ZrSe2/MoSeTe van der Waals heterostructure by r2SCAN+rVV10 with HSE06 band edges (remark: unreliable, as it has next to no gap; this method failed a lab check: barrier for holes) => hole barrier from the lower sheet into the upper 0.796 eV
β-Mo2N (001) on top of cubic PbSe (100) by r2SCAN+rVV10 (remark: this method failed a lab check: work of separation) => work of separation 1.47 J/m²
tetragonal SnO2 (100) covered by rutile CoF2 (100) by r2SCAN+rVV10 with HSE06 band edges => valence offset (film less substrate) 1.05 eV, conduction offset (film less substrate) 3.17 eV
orthorhombic V2MoO8 (010) on top of orthorhombic SrV2O6 (101), fit 2 by r2SCAN+rVV10 => work of separation 1.18 J/m², shortest distance across 1.97 Å, interface dipole 0.645 eV
Pnma MgB4(100) on I-42d CuBS2(110) by r2SCAN+rVV10 with HSE06 band edges => valence offset (film less substrate) 1.26 eV, conduction offset (film less substrate) -0.801 eV
cubic Si (111) covered by trigonal CaZn2P2 (0001) by r2SCAN+rVV10 with HSE06 band edges => valence offset (film less substrate) 0.0167 eV, conduction offset (film less substrate) 0.398 eV
tetragonal SrO2 (001) covered by orthorhombic Bi2TeO6 (010) by r2SCAN+rVV10 with HSE06 band edges => valence offset (film less substrate) -0.144 eV, conduction offset (film less substrate) -1.88 eV
γ-Sr2GeSe4 (010) covered by SiC (110) (F-43m), fit 2 by r2SCAN+rVV10 with HSE06 band edges => valence offset (film less substrate) -0.327 eV, conduction offset (film less substrate) -0.736 eV
Cu (111) coating on ZrO2 (001) (baddeleyite structure) by r2SCAN+rVV10 (remark: this method failed a lab check: a work of adhesion's change between two substrates) => work of separation 1.05 J/m², work of adhesion (at most twice the metal's surface energy) 1.05 J/m², contact angle 116 degrees [experiment: Cu on ZrO2: work of adhesion 0.65 J/m² (liquid metal)]
sulvanite-type Cu3TaTe4 (100) covered by orthorhombic BaB2Se6 (001) by r2SCAN+rVV10 with HSE06 band edges => valence offset (film less substrate) -1.33 eV, conduction offset (film less substrate) -0.368 eV
CdCl2/PtTe2 van der Waals heterostructure by r2SCAN+rVV10 with HSE06 band edges (remark: this method failed a lab check: barrier for holes) => hole barrier from the lower sheet into the upper 4.36 eV
tetragonal SnO2 (100) covered by antifluorite Na2O (110), fit 3 by r2SCAN+rVV10 with HSE06 band edges => valence offset (film less substrate) 1.75 eV, conduction offset (film less substrate) 2.49 eV
fcc Ag (100) on top of orthorhombic Mg2SiO4 (101), fit 2 by r2SCAN+rVV10 => shortest distance across 2.27 Å, interface dipole 1.01 eV
rhombohedral KSmS2 (0001) covered by cubic K2Pt (110) by r2SCAN+rVV10 with HSE06 band edges (remark: 4f levels left out) => valence offset (film less substrate) 0.618 eV, conduction offset (film less substrate) -0.648 eV
As in Cu at 600 K by r2SCAN => free energy of segregation to grain boundaries -0.614 eV, segregation energy at the deepest site -0.862 eV, volume added per dissolved atom 5.12 Å³
Fm-3m YH2(111) on P63/mmc Mg(0001) by r2SCAN+rVV10 => work of separation 1.00 J/m², shortest distance across 2.13 Å, contact potential -0.932 eV